LaInSe2 [#160] / HSE06 / atomic volume: 32 Å³/atom